{"compound": "pristine monoclinic HfO2(001)", "system": "C atom (bonded to 3 H and Si; one of 5 alike) of intact adsorbed SiMe3(NHSiMe3), surface coverage 0.95 nm⁻²", "method": "r²SCAN ΔSCF on r²SCAN+rVV10 geometries", "remark": "not checked against measurements; the surface is metastable, as it has a lower form; at best metastable, as a reacted form is lower; a bond of the surface opens", "core-level C 1s binding-energy shift (relative to C bonded to 3 H and Si in gaseous SiMe3(NHSiMe3)) [eV]": 0.01, "initial-state part of the C 1s shift (relative to C bonded to 3 H and Si in gaseous SiMe3(NHSiMe3)) [eV]": 0.78, "final-state (screening) part of the C 1s shift (relative to C bonded to 3 H and Si in gaseous SiMe3(NHSiMe3)) [eV]": -0.77}